Calculated properties

Within DFT-PBEsol, Hg5Se2Te3 (R3m) (+1.5% uniaxial strain along [1-100]) is found to have a volume of 32.3 Å³ per atom. RhMo₂Nb₂Ta (I4mm, No. 107) (external pressure of 12 GPa) was studied in DFT-r2SCAN (remark: without LO-TO splitting), where its highest zone-center phonon frequency equals 280 cm⁻¹. Within DFT-HSE06, NbLaBa₂O₆ (I4/m, No. 87) ([100] axis strained by +1.6%, remaining dimensions unchanged) is found to have a calculated smallest direct gap of 4.646 eV, an energy relative to the unstrained cell of 2.321 meV/atom and a uniaxial stress, positive in tension of 2.853 GPa. CuPdSr₂ (R3m, No. 160) was studied in DFT-PBEsol, where its lowest optical phonon at the zone centre (negative if imaginary) equals 75.04 cm⁻¹.